Simulation summary

## CuCoF4 in I4/mcm, no. 140
HSE06 results
computed band gap: 3.88 eV

## CaNi5Si3 in Cmcm, no. 63
HSE06 results
computed band gap: 0.00 eV

## Cs2TiI4 in Fmmm
r2SCAN+U+rVV10 results
computed band gap: 2.08 eV

## La2Np2O9 in P-1, no. 2
r2SCAN+U results
computed band gap: 2.38 eV

## Na2LiGaF6 in P21/c, no. 14
r2SCAN results
computed band gap: 7.52 eV

## RbCrReO6 in C2, no. 5
HSE06 results
computed band gap: 2.60 eV

## Ni2RhTe2 in P21/m, no. 11
HSE06 results
computed band gap: 0.00 eV

## Rb2KMg2H7 in I4/mmm, no. 139
HSE06 results
computed band gap: 4.41 eV

## Sr3Si4 in P42/mnm, no. 136
r2SCAN results
computed band gap: 0.16 eV

## CaEuAuN in Cmcm, no. 63
HSE06 results
computed band gap: 0.00 eV

## CaCu3O4 in Cmmm, no. 65
HSE06 results
computed band gap: 2.89 eV

## Ni5GaBi in P4/mmm, no. 123
r2SCAN results
computed band gap: 0.00 eV